Simulation summary

[r2SCAN+rVV10] initially bare Cu(111), after adsorbing 27.3 H per nm², 0.66 nm² cell (remark: a rebuilt layer, which a real surface needn't reach; from a provisional projection): ⟨ICOHP⟩ of H–Cu bonds, added H bound to 3 Cu = -1.35 eV, mean ICOBI per H–Cu bond, added H with 3 Cu neighbours = 0.17